Calculated properties

## amorphous phase of InGaZnO4 (270 K/ps quench), O atom (of a hydroxyl; neighbours Zn at 2.08 Å (which has 5 O), Zn at 2.11 Å (4 O), In at 2.19 Å (5 O); H at 0.975 Å; 0.98 Å from the defect) at interstitial H (charge +1; as a hydroxyl; nearest metals Zn at 2.5 Å, Zn at 2.5 Å, In at 2.7 Å, Ga at 3.0 Å and Ga at 3.0 Å)
r2SCAN with half a core hole results
remark: such values missed their lab check; a learned potential made the glass
O K-edge absorption onset shift relative to the same atom without the defect: 2.55 eV
O K-edge XAS centroid shift vs. the same atom in the defect-free structure: 1.15 eV

## amorphous InGaZnO_x (In/Ga/Zn molar ratio 1/1/4), O atom (neighbours Zn at 1.87 Å (which has 4 O), Zn at 1.89 Å (4 O), Zn at 1.89 Å (5 O); 1.98 Å from the defect) at an O vacancy (charge +2; the missing O was bonded to 1 Ga and 3 Zn; nearest metals Zn at 1.8 Å, Zn at 2.3 Å, Zn at 2.3 Å, Ga at 2.3 Å and Ga at 3.2 Å)
LAK with a full core hole on r2SCAN geometries results
remark: such values missed their lab check; a learned potential made the glass; includes a lasting rearrangement of the glass
O K-edge absorption onset shift relative to the same atom without the defect: -0.16 eV
O K-edge XAS centroid shift vs. the same atom in the defect-free structure: -0.18 eV

## amorphous InGaZnO_x (In/Ga/Zn molar ratio 2/1/2), O atom (neighbours Zn at 1.93 Å (which has 4 O), In at 2.09 Å (5 O), In at 2.14 Å (6 O); 2.01 Å from the defect) at an O vacancy (charge +2; the missing O was bonded to 2 In and 2 Zn; nearest metals Zn at 1.8 Å, In at 2.3 Å, Zn at 2.9 Å, In at 2.9 Å and Zn at 3.2 Å)
r2SCAN with a full core hole results
remark: such values missed their lab check; a learned potential made the glass
O K-edge absorption onset shift relative to the same atom without the defect: 0.06 eV
O K-edge XAS centroid shift vs. the same atom in the defect-free structure: -0.14 eV

## amorphous InGaZnO_x (In/Ga/Zn molar ratio 5/1/3), O atom (neighbours Zn at 2.01 Å (which has 4 O), In at 2.13 Å (5 O), In at 2.15 Å (5 O), Zn at 2.16 Å (4 O); 2.31 Å from the defect) at an O vacancy (charge +2; the missing O was bonded to 2 In, 1 Ga and 1 Zn; nearest metals In at 2.3 Å, In at 2.3 Å, Zn at 2.5 Å, Ga at 2.9 Å and In at 3.3 Å)
r2SCAN with a full core hole results
remark: such values missed their lab check; a learned potential made the glass; the structure isn't a minimum in HSE06; includes a lasting rearrangement of the glass
O K-edge absorption onset shift relative to the same atom without the defect: -0.90 eV
O K-edge XAS centroid shift vs. the same atom in the defect-free structure: 0.34 eV

## amorphous In2O3, O atom (neighbours In at 2.09 Å (which has 6 O), In at 2.14 Å (5 O), In at 2.17 Å (6 O), In at 2.20 Å (5 O); 3.01 Å from the defect) at an O vacancy (charge 0; the missing O was bonded to 4 In; nearest metals In at 1.6 Å, In at 1.8 Å, In at 2.2 Å, In at 2.5 Å and In at 3.6 Å)
r2SCAN with a full core hole results
remark: such values missed their lab check; a learned potential made the glass
O K-edge absorption onset shift relative to the same atom without the defect: -0.28 eV
O K-edge XAS centroid shift vs. the same atom in the defect-free structure: 0.45 eV

## amorphous InGaZnO_x (In/Ga/Zn molar ratio 1/1/2), O atom (neighbours Zn at 1.98 Å (which has 3 O), In at 2.08 Å (6 O), In at 2.16 Å (6 O); 3.37 Å from the defect) at an O vacancy (charge 0; the missing O was bonded to 1 In and 2 Zn; nearest metals In at 1.8 Å, Zn at 1.8 Å, Zn at 2.2 Å, Zn at 2.8 Å and In at 3.4 Å)
r2SCAN with half a core hole results
remark: such values missed their lab check; a learned potential made the glass
O K-edge absorption onset shift relative to the same atom without the defect: -0.76 eV
O K-edge XAS centroid shift vs. the same atom in the defect-free structure: -0.07 eV

## amorphous InGaZnO_x (In/Ga/Zn molar ratio 1/3/6), O atom (neighbours Ga at 1.82 Å (which has 4 O), Zn at 1.95 Å (4 O), Zn at 1.99 Å (4 O); 2.77 Å from the defect) at an O vacancy (charge +2; the missing O was bonded to 1 In, 2 Ga and 1 Zn; nearest metals Zn at 2.3 Å, In at 2.6 Å, Ga at 2.8 Å, Ga at 2.9 Å and Ga at 3.1 Å)
LAK with a full core hole on r2SCAN geometries results
remark: such values missed their lab check; a learned potential made the glass
O K-edge absorption onset shift relative to the same atom without the defect: -0.46 eV
O K-edge XAS centroid shift vs. the same atom in the defect-free structure: -0.40 eV

## amorphous InGaZnO_x (In/Ga/Zn molar ratio 2/1/1), O atom (neighbours Ga at 1.83 Å (which has 4 O), Zn at 1.92 Å (4 O), In at 2.17 Å (5 O), In at 2.63 Å (6 O); 2.9 Å from the defect) at an O vacancy (charge +2; the missing O was bonded to 2 In and 1 Ga; nearest metals In at 2.3 Å, Ga at 2.4 Å, In at 2.4 Å, In at 2.7 Å and Ga at 3.5 Å)
r2SCAN with half a core hole results
remark: such values missed their lab check; a learned potential made the glass; includes a lasting rearrangement of the glass
O K-edge absorption onset shift relative to the same atom without the defect: 0.10 eV
O K-edge XAS centroid shift vs. the same atom in the defect-free structure: -0.33 eV